[HSE] C17H15NO2S [P-1]: theoretical band gap E_g = 3.70 eV